Computed values

According to r2SCAN meta-GGA, oxygen vacancy, amorphous InGaZnO₄, 270 K/ps cooling (sample #4 (168 atoms), Fermi level at the CBM, relative to ½O₂) (remark: a learned potential made the glass; not checked against measurements) has a site-minimum formation energy, charge +2 of 1.65 eV and a site-minimum formation energy, charge 0 of 2.83 eV.